First-principles data

Calculations on the (010) surface of lead zirconium titanium oxide Pb3ZrTi2O9 (Pmm2) (ZrO2-terminated, with PbO beneath, from the bulk band edges) with HSE06 yield an ionization energy of 5.59 eV.
With r2SCAN, we obtain for ilmenite-type O3TiZn (10-17) (R-3) (O-terminated, with Zn, O and Ti2O2 beneath, from the bulk band edges) an ionization energy of 7.33 eV.
Calculations on H8MnN4Na2 (100) (P21/c) (terminated by 2 H, with half a layer of H, half a layer of N, N, half a layer of H and NaMn beneath, from the bulk band edges) with HSE06 yield an ionization energy of 4.69 eV.
Calculations on the (101) surface of Ag2ScGaSe4 (I-4) (ending in Se over Ga, from the bulk band edges) with HSE06 yield an ionization energy of 6.62 eV.
Calculations on triclinic BiO4Ta (01-1) (O-terminated, with O and TaO beneath, from the bulk band edges) with HSE06 yield an ionization energy of 8.63 eV.
Calculations on C18H16CdN14O2 (10-1) (P-1) (terminated by 2 H, with C beneath, from the bulk band edges) with r²SCAN+rVV10 yield an ionization energy of 6.26 eV.
Calculations on the (010) surface of sodium copper fluoride Na2CuF4 (P21/c) (F-terminated, with Na beneath, from the bulk band edges) with r2SCAN yield an ionization energy of 5.37 eV.
Calculations on the (001) surface of copper vanadium oxide CuV3O8 (P-1) (O-terminated, with O and V beneath, from the bulk band edges) with HSE06 yield an ionization energy of 8.60 eV.
Calculations on the (011) surface of magnesium zinc sulfide MgZn3S4 (Pm) (MgZnS2-terminated, with Zn2S2 beneath, from the bulk band edges) with r2SCAN yield an ionization energy of 6.12 eV.
Calculations on the (11-20) surface of Mn2Fe(CN)6 (P-31m) (ending in N (out of C2N) over half a plane of C, 2 N, 2 C (out of C2N) and Mn2Fe, from the bulk band edges) with HSE06 yield an ionization energy of 9.25 eV.
Calculations on C11H10Cl2CuIN2S2 (1-10) (P-1) (H-terminated, with HI beneath, from the bulk band edges) with HSE06 yield an ionization energy of 5.16 eV.
Calculations on the (001) surface of BaAu2SnS4 (C2221) (ending in half a plane of Ba over S, from the bulk band edges) with HSE06 yield an ionization energy of 4.15 eV.